An In atom (with a share of the trapped electrons; neighbours O at 2.10, 2.11, 2.12 and 2.51 Å; nearest metal Ga at 2.76 Å; 1.8 Å from the defect) at an O vacancy (charge 0; the missing O was bonded to 1 In, 1 Ga and 2 Zn; nearest metals Ga at 1.7 Å, In at 1.8 Å, Zn at 2.5 Å, Zn at 2.6 Å and Ga at 3.4 Å) in amorphous InGaZnO4 (cooled at 270 K/ps) was studied in HSE06 ΔSCF on r2SCAN geometries (remark: not checked against measurements; a learned potential made the glass), where its In 3d core-level shift (CLS) from the mean In binding energy in the pristine film equals -0.42 eV.